crystal, system, theory, remark, dopant-induced shift of the lowest CBM sublevel [eV], Bloch spectral weight of the lowest-lying level of the split CB edge [%], energy of the second-lowest split conduction-band-edge level in the doped crystal relative to the undoped edge [eV], spectral weight of the second-lowest level of the split conduction band edge [%], doping-induced shift of the third-lowest CBM sublevel [eV], spectral weight of the third-lowest level into which the conduction band edge splits [%]
heavily doped SiGe (F-43m) with 3.12% substitution of Si by N ([N] = 7.3×10²⁰ cm⁻³), "ordered-alloy model without spin-orbit coupling, periodic arrangement of neutral dopant atoms, undoped bulk r2SCAN cell dimensions", r2SCAN, not checked against measurements, -0.418, 12, 0.036, 63, 0.168, 23